Calculated properties

compound, case, method, remark, trajectory maximum of E_pot − E_pot(perfect crystal) [eV]
Si2N2O, "recoiling O atom, sinoite structure, axes c < b < a, bonded to 2 Si, 200-atom cell at 0 K, kicked along [-0.15 1 0.99], 64° from pointing at a bonded neighbour, on a line that passes 0.7 Å from the O atom 3.3 Å ahead, one trajectory after a recoil of 15.7 eV", PBEsol on r²SCAN geometries, not checked against measurements, 12.09